Computed values

Q: What does r2SCAN give for monoclinic GaNi6Fe2 (C2/m, No. 12)?
A: The volume magnetization μ_0M is 1.11 T and the spin polarization P at the Fermi energy is -54 %.

Q: What does r2SCAN+rVV10 shifted to the HSE06 gap give for monoclinic Ra2HOAt (C2/m, No. 12)?
A: The refractive index at 589 nm in a direction 17° from the a axis is 2.05, the n(589 nm) at 46° from c is 2.08 and the refractive index along the b axis at 589 nm is 2.09.

Q: What does r2SCAN give for tetragonal Au2LaGe3 (I4/mmm, No. 139)?
A: The per-atom electron population of the occupied La(5d) states is 2.2, the E_F-referenced center of mass of the occupied La 5d partial DOS is -2.79 eV, the per-atom electron population of the occupied La(4f) states is 0.2, the E_F-referenced center of mass of the occupied La 4f partial DOS is -2.02 eV, the per-atom electron population of the occupied Au(5d) states is 9.5 and the E_F-referenced center of mass of the occupied Au 5d partial DOS is -5.53 eV.

Task: estimate the r2SCAN result for monoclinic Mn2ScYSi2C (Cm, No. 8).
Answer: worst-axis ρ_0λ 60.3 ×10⁻¹⁶ Ω m² and spin polarisation of the current -2 %

Q: What does r2SCAN give for triclinic Y3Ca3N5 (P-1, No. 2)?
A: The ∂E_g/∂p is -18.3 meV/GPa, the theoretical dE_g/d ln V is 1.68 eV, the theoretical change in the smallest direct energy gap per unit volumetric strain is 1.68 eV and the bulk modulus under hydrostatic loading is 91.5 GPa.

Q: What does HSE06 give for tetragonal IrRh3Sr2Sb4 (P-4m2, No. 115)?
A: The size of the largest magnetic moment inside any rhodium atomic sphere is 0.46 Bohr magnetons and the size of the largest magnetic moment inside any iridium atomic sphere is 0.30 Bohr magnetons.

Q: What does r2SCAN + SOC give for hexagonal Mn3Sc2Si (P63/mmc, No. 194)?
A: The spin magnetization is 0.34 T.

Task: estimate the r2SCAN+rVV10 result for triclinic In2I2Br (P1, No. 1).
Answer: centroid of the occupied Br 4p PDOS (E_VBM = 0) -2.95 eV

Q: What does r2SCAN give for triclinic CoTi6N (P-1, No. 2)?
A: The plasma frequency ω_p is 1.73 eV, the Fermi-surface rms average of v_F is 1.60 ×10⁵ m/s, the figure of merit ρ_0λ is 28.8 ×10⁻¹⁶ Ω m², the ω_p,min is 1.38 eV, the highest plasma frequency ω_p in any direction is 2.14 eV and the ρλ along the most favorable axis is 19.9 ×10⁻¹⁶ Ω m².

Task: estimate the r2SCAN result for rhombohedral AuNi3Ge6 (R-3m, No. 166).
Answer: L* value 82, CIELAB a* -2, CIELAB b* 1 and CIELAB chroma C* 2

Q: What does r2SCAN give for InRh3O6 (Cmmm)?
A: The density ρ is 7.65 g/cm3.

Task: estimate the r2SCAN result for Rh2GeSb (Pmc21).
Answer: imaginary part of the dielectric constant due to interband transitions at 0.5 eV 7.1, imaginary part of the dielectric constant due to interband transitions at 0.75 eV 9.4, imaginary part of the dielectric constant due to interband transitions at 1 eV 14, imaginary part of the dielectric constant due to interband transitions at 1.25 eV 17, imaginary part of the dielectric constant due to interband transitions at 1.5 eV 19 and imaginary part of the dielectric constant due to interband transitions at 2 eV 24

Task: estimate the r2SCAN result for trigonal CrVGeC (P-3m1, No. 164).
Answer: mean net atomic charge of V from Bader analysis 1.28 e, mean net atomic charge of Cr from Bader analysis 1.11 e, mean net atomic charge of Ge from Bader analysis -0.70 e and mean net atomic charge of C from Bader analysis -1.69 e

Task: estimate the r2SCAN+U result for ZnNiF5 (C2/c).
Answer: per-atom electron population of the occupied Zn(3d) states 9.9, centroid of the occupied Zn 3d PDOS (E_VBM = 0) -3.14 eV, per-atom electron population of the occupied Ni(3d) states 7.9, centroid of the occupied Ni 3d PDOS (E_VBM = 0) -2.76 eV, per-atom electron population of the occupied F(2p) states 5.7 and centroid of the occupied F 2p PDOS (E_VBM = 0) -2.49 eV

Task: estimate the r2SCAN result for Ni4SiB (Pnma).
Answer: plasma frequency ω_p 3.91 eV, Fermi-surface rms average of v_F 3.41 ×10⁵ m/s, figure of merit ρ_0λ 11.6 ×10⁻¹⁶ Ω m², ω_p,min 3.08 eV, highest plasma frequency ω_p in any direction 5.09 eV and ρλ along the most favorable axis 6.68 ×10⁻¹⁶ Ω m²

Q: What does r2SCAN + SOC give for CaZr(PO4)2 (C2/m)?
A: The spin-splitting energy ΔE (VB) is 0.00 meV, the linear-in-k valence-band spin-splitting parameter is 0.00 eV Å, the magnitude of the conduction-band spin splitting is 0.00 meV and the spin-splitting strength α in the conduction band is 0.00 eV Å.